Simulation summary

- monoclinic BiSbGe2O7 (C2): HSE (remark: doubtful: the cell and its end members may not have kept one structure) energy of mixing from Bi2Ge2O7 and Sb2Ge2O7 in the C2/m structure -4.090 meV/atom